## LiAl2 in No. 225
RPA@r2SCAN results
remark: doubtful: it includes the strain energy of another functional's geometry
E_f: 0.16 eV per atom